{"compound": "ordered AlSb0.25P0.75", "space_group": "No. 215", "system": "ε = +2% along [001], all other strain components zero", "method": "PBEsol", "average nearest-neighbor distance ⟨d_NN⟩ [Å]": 2.441, "minimum first-shell distance around Sb [Å]": 2.588, "longest Sb–X distance (X = first-shell neighbor) [Å]": 2.588}
{"compound": "tungsten sulfide WS2", "system": "sheet, +1.5% in-plane biaxial strain", "method": "PBEsol", "calculated smallest direct gap [eV]": 1.732}
{"compound": "MgCdZn2O4", "space_group": "Pm", "method": "MACE-MPA-0 (machine-learned potential)", "bulk modulus K [GPa]": 108}
{"compound": "hafnium molybdenum nitride HfMo3N4", "space_group": "No. 123", "method": "MACE-MPA-0 (machine-learned potential)", "average volume per atom [Å³/atom]": 11}
{"compound": "calcium gallium phosphide CaGa2P2", "space_group": "No. 194", "system": "(0001) biaxial strain, ε = +2.4%", "method": "revPBE", "lowest optical phonon frequency at Γ (imaginary shown as negative) [cm⁻¹]": 54.99}
{"compound": "lanthanum iron titanium sulfide La2FeTiS6", "space_group": "No. 225", "method": "LDA", "E_form [eV/atom]": -1.6}
{"compound": "CSi2O6", "space_group": "No. 5", "method": "PBE", "m_e* [m_e]": 0.53}
{"compound": "lithium silver chloride LiAgCl2", "space_group": "No. 31", "method": "PBE0@PBE", "calculated band gap E_g [eV]": 4.7}